Calculations on SnGeSi6 in P-42m (at 6 GPa) with MACE-MPA-0 (machine-learned potential) yield a volume per atom of 21.1 A^3/atom.
With revPBE, we obtain for Cs2TlMnCl6 in No. 225 a magnetic moment per atom of 0.40 Bohr magnetons per atom.
With PBE+D3(BJ), we obtain for GeSSe in No. 164 a bulk modulus of 39 GPa.
Calculations on ordered HfS1.75Se0.25 in No. 156 with PBE+D3(BJ) yield a ρ of 6.440 g/cm3, an average nearest-neighbour interatomic distance of 2.547 Å, an a of 3.614 Å, a unit cell dimension c of 23.20 Å and a mean Hf-site bond distance (CN = 6) of 2.552 Å.
With PBEsol, we obtain for Ti5C2N3 in No. 139 ((110) plane strained biaxially by +0.5%) a strain perpendicular to the (110) plane of -0.209 %.
With PBE+D3(BJ), we obtain for Cu2CdSnSe4 in No. 164 (at p = 5 GPa) (remark: doubtful) a D(E_F) of 0.561 states/eV per atom.
With PBE, we obtain for VTaO4 in No. 115 (keeping the ScTaO4 lattice) (remark: doubtful) a highest spin magnetic moment among all atomic sites of 1.842 μ_B.
With r2SCAN+rVV10, we obtain for Pb2GeSi5 in Cm (-2% uniaxial strain along [010]) a near-Fermi-level density of states (DOS, window half-width ≈ 0.2 eV) of 0.072 states/eV per atom.
With PBE, we obtain for L11 NiCu (remark: doubtful: it includes the strain energy of another functional's geometry) a formation enthalpy of 0.04 eV atom⁻¹.
With PBEsol, we obtain for a 2D sheet of ordered GaSe0.25S0.75 (remark: doubtful) a hole effective mass m_h* harmonically averaged over directions of 2.924 m₀.
With r2SCAN, we obtain for Ta5MoN6 in No. 187 ((0001) plane strained biaxially by -1.2%) an a of 2.901 Å, a unit cell dimension c of 17.31 Å, a ρ of 14.28 g/cm3, an average nearest-neighbour interatomic distance of 2.208 Å, a minimum first-shell distance around Mo of 2.194 Å and a longest Mo bond length in the first coordination shell of 2.194 Å.
With PBEsol, we obtain for CaAu2O4 in No. 88 (keeping the SrAu2O4 lattice) a m_e* of 2.74 m₀.
Calculations on WNb2Mo3Co7 in No. 160 with PBE (remark: doubtful) yield a volume per atom of 13.0 A^3/atom.
Calculations on GeSnS3Se in No. 156 with r2SCAN+D3(BJ) yield a volume per atom of 22.0 A^3/atom.
Calculations on Cs2PbCl3I3 in No. 160 with PBEsol yield a ρ of 4.537 g/cm3, an average nearest-neighbour interatomic distance of 2.971 Å, an a of 8.016 Å, a unit cell dimension c of 18.95 Å and a mean Pb-site bond distance (CN = 3) of 2.575 Å.
With GFN1-xTB (tight binding), we obtain for hexagonal close-packed Pd a C11 of 162.3 GPa, a C12 of 163.4 GPa, a C13 of 125.7 GPa, a C33 of 196.7 GPa and a C44 of 19.66 GPa.
Calculations on CrTaNb2N4 in No. 166 with PBEsol yield a theoretical E_g of 0.00 eV.
Calculations on a 2D sheet of Pt4S4Te3Se with LDA yield an average nearest-neighbour interatomic distance of 2.465 Å, a thickness d from the bottommost to the topmost atom of 2.647 Å, an a of 7.371 Å and a d_avg (Pt site to first-shell neighbours) of 2.477 Å.
Calculations on BaSrHfTiO6 in Pmm2 with PBEsol yield a theoretical minimum direct band gap of 2.607 eV.
Calculations on CaMnSO2 in P4/mmm with PBE (remark: doubtful: it includes the strain energy of another functional's geometry) yield a formation enthalpy of -1.63 eV atom⁻¹.
With LDA, we obtain for Mn2Co4GaPb in No. 166 a magnetic moment per atom of 1.16 Bohr magnetons per atom.
With HSE06@PBE, we obtain for calcio-olivine (Ca2SiO4) a theoretical E_g of 6.05 eV.
With r2SCAN+D3(BJ), we obtain for PaOBr3 in No. 12 ([100]–[010] shear strain: +3.6%) (remark: without LO-TO splitting) a highest-frequency Γ mode without LO–TO splitting of 579 cm^-1.
Calculations on MnFe2Ni9 in No. 164 ((0001) plane strained biaxially by +4.5%) with PET-OMat-S (machine-learned potential) yield an E_strain of 48.48 meV atom⁻¹ and an average in-plane stress (tensile positive) of 14.06 GPa.